Computed values

r2SCAN meta-GGA predicts that the hexagonal RbNi$_2$In$_9$ (0001) surface [P6/mmm, no. 191] (non-spin-polarized) has a surface formation energy of 0.53 J/m^2.
r2SCAN meta-GGA predicts that CePd2GaSi [P4/nmm] (remark: the magnetic order is undecided) has a total magnetic moment per atom of 0.00 μB/atom.
r²SCAN+DMFT at 600 K gives Sr3Ru2O7 [I4/mmm] (double counting: following, bands: r2scan, kelvin: 600) a magnetic-ion contribution to the states at the poorer edge of the DMFT gap (0 if there is no gap or a wide band sets it) of 0.00 %.
r2SCAN meta-GGA predicts that ThSi2-type YSi2 [I41/amd] has a total magnetic moment per atom of 0.00 μB/atom.